Computed values

CuCl2(001), top Cu atom (originally bonded to 4 Cl) carrying 2 CH3COO (the surface has 2 Cl fewer), 1.67 nm² cell
functional: r2SCAN+rVV10
remark: a lower magnetic state may exist
Bader charge on Cu: 1.11 e
Q_Bader(ligands, total): -1.19 e
Cu atom outward displacement: 0.31 angstrom
minimum bond length of the Cu atom to the surface: 2.26 angstrom
number of unbroken bonds between the Cu atom and the surface: 3

ordered Ga0.75Al0.25P in P-43m, Cu-for-Ga substitution (CuGa), ordered alloy
functional: r²SCAN
remark: this charge state isn't settled
Bader charge of the Cu atom in charge state 0: 0.38 e

luzonite-type Ga0.75Al0.25As, Cu-for-Al substitution (CuAl), ordered alloy
functional: r²SCAN
remark: this charge state isn't settled
Bader charge of the Cu atom in charge state 0: 0.29 e